Simulation summary

1. NaMgAsO4 (No. 82): HSEsol (remark: doubtful) directionally averaged hole effective mass (harmonic mean) 5.411 m_0
2. InSbS2 (C2/m): hybrid DFT (HSE06) (remark: doubtful: it includes the strain energy of another functional's geometry) E_form -0.42 eV atom⁻¹
3. RuCo2NiAl4 (No. 123), +1.2% biaxial strain in the (100) plane: DFT-PBEsol DOS within ~0.2 eV of EF 0.475 states/eV per atom, maximum local spin moment 0.125 μ_B, strain-induced change in total energy 3.271 meV/atom, avg. in-plane stress (+ = tension) 3.689 GPa
4. ZrTaSi (No. 189): SevenNet-l3i5 (machine-learned potential) volume 18.1 A^3/atom
5. Mg2MoO4 (No. 15): PET-OMat-S+D3(BJ) (machine-learned potential) VRH shear modulus G 15.54 GPa, E_Hill 41.72 GPa, Poisson's ratio from the Hill-averaged bulk and shear moduli 0.342, polycrystalline P-wave velocity 4.615 km/s, transverse acoustic velocity vT in polycrystalline form 2.261 km/s, θD from the mean sound velocity 298.3 K
6. ordered InAs0.875Sb0.125 (No. 146), +3% uniaxial strain along [11-20], other dimensions held: SevenNet-0 (machine-learned potential) strain-induced change in total energy 4.674 meV/atom, stress along the uniaxial loading direction (positive for tension) 1.738 GPa
7. LaYTa2O8 (No. 5), -1% biaxial strain in the (001) plane: DFT-PBEsol electron effective mass 1.36 m_0
8. MgIn2SnAs4 (Aem2): PET-MAD-S 1.6 (machine-learned potential) E_form -0.38 eV atom⁻¹
9. Ti5Pb (Cmmm): DFT (r2SCAN) bulk modulus 112 GPa
10. MnC18N5H16O4 (No. 2), +4.5% uniaxial strain along [001], other dimensions held: rVV10 (remark: doubtful) electron effective mass 3.30 m_0
11. U2W (I4/mmm): hybrid DFT (HSE06) E_form 0.24 eV atom⁻¹
12. SrMg3Ge8O20 (No. 6): DFT (r2SCAN) optical transition energy (median) 11.08 eV
13. LiLuPtGe (F-43m): optB86b-vdW polycrystalline P-wave velocity 3.808 km/s, transverse acoustic velocity vT in polycrystalline form 1.952 km/s, θD from the mean sound velocity 255.3 K
14. Pb4CdS3Se2 (No. 160): SCAN+rVV10 directionally averaged hole effective mass (harmonic mean) 0.243 m_0
15. BaCa2GaO4F (No. 140), -2% biaxial strain in the (001) plane: hybrid DFT (HSE06) unit-cell parameter a 6.524 Å, c-axis length 11.26 Å, D_calc 5.130 g/cm3, average nearest-neighbor distance ⟨dNN⟩ 2.124 Å, minimum first-shell distance around Ba 2.803 Å, first-shell Ba bond distance (max.) 2.816 Å
16. Mg2SnO4 (C2/m): MACE-MPA-0+D3(BJ) (machine-learned potential) volume 11.5 A^3/atom